DFT results

With r2SCAN+rVV10, we obtain for the (001) facet of PbSnSe₂ (Cmmm) (film thickness 15.1 Å) an electron affinity of 3.70 eV.
Calculations on the (010) facet of ordered Sn₀.₇₅Ge₀.₂₅O₂ (Immm) (film thickness 9.9 Å) with r2SCAN meta-GGA yield an electron affinity of 6.60 eV.